Within r2SCAN, NbO2I in P21/m is found to have an optical dielectric constant of 6.34.
monoclinic Ti2O3S in C2, No. 5 was studied in r2SCAN, where its optical dielectric constant equals 7.13, its lowest optical phonon frequency equals 29 cm-1, its maximum phonon frequency ω_max at Γ (with NAC) equals 1030 cm-1, its largest principal component of the Born dynamical charge on titanium equals 8.56 e and its greatest of the three principal refractive indices equals 2.94.
KSbO2 in C2/c was studied in r2SCAN, where its optical dielectric constant equals 3.54, its frequency of the softest optical mode at the Brillouin-zone center equals 67 cm-1, its maximum phonon frequency ω_max at Γ (with NAC) equals 657 cm-1, its frequency of the softest polar mode equals 111 cm-1 and its static birefringence Δn(0) equals 1.61.
Within r2SCAN, KB3O5 in Cm is found to have an optical dielectric constant of 2.11.
HfZrO4 in P21/c was studied in r2SCAN, where its optical dielectric constant equals 4.91, its frequency of the softest optical mode at the Brillouin-zone center equals 94 cm-1, its maximum phonon frequency ω_max at Γ (with NAC) equals 785 cm-1, its average frequency of the IR-active modes equals 261 cm-1 and its ionic part of the dielectric constant (εs − ε∞) equals 17.6.
Within r2SCAN, monoclinic NaSbP2S6 in P21, No. 4 is found to have an optical dielectric constant of 5.45, a frequency of the softest optical mode at the Brillouin-zone center of 40 cm-1 and a maximum phonon frequency ω_max at Γ (with NAC) of 687 cm-1.
Within r2SCAN, orthorhombic silver tricyanomethanide in Cmcm, No. 63 is found to have an optical dielectric constant of 2.57, a frequency of the softest optical mode at the Brillouin-zone center of -13 cm-1 and a maximum phonon frequency ω_max at Γ (with NAC) of 2310 cm-1.
sofiite (Zn2(SeO3)Cl2) was studied in r2SCAN, where its optical dielectric constant equals 3.13.